First-principles data

formula; space group; system; functional; remark; work function Φ [eV]
Zr₄WZn₃; P4/mmm, tetragonal; (110)-oriented surface, 11.8 Å film; r2SCAN; -; 4.22
Ti3Pd3Ge2Si; P-62m; (10-10) surface, 11.3 Å film; PBEsol; -; 3.80
NbNiAs; Pnma, orthorhombic; (001)-oriented surface, 14.4 Å film; BLYP; -; 3.48
Mg₃Ir₂Ag; -; film, in (110) orientation,, about 11 Å thick (on the ordered crystal's own axes); HISS; -; 4.34
Tl₂HgSiTe₄; I4̄2m, tetragonal; (001)-oriented surface, 7.0 Å film; HSE06; doubtful; 5.25
SrCuZnGe2; -; (100) film, about 9 Å thick (on the ordered crystal's own axes), with Cd for the outermost Zn; HSE06; -; 3.86
Mg2LaZn2; -; (100) film, about 9 Å thick (on the ordered crystal's own axes), with Ce for the outermost La; PBEsol; -; 3.45
Rh₄InSn₆; I4̄2m, tetragonal; (001)-oriented surface, 9.7 Å film; vdW-DF2; -; 4.78
MgCu2; P63/mmc; (10-10) surface, 12.8 Å film; PBEsol; -; 3.84
SrMgZn; -; (001) film, about 8 Å thick (on the ordered crystal's own axes), with Eu for the outermost Sr; LDA+U; -; 2.55
Cu3In; I4/mmm; (100) surface, 3.8 Å film; PBEsol; -; 4.32
Ta₂SnSe₄; Imm2, orthorhombic; (100)-oriented surface, 8.5 Å film; PBEsol; -; 4.22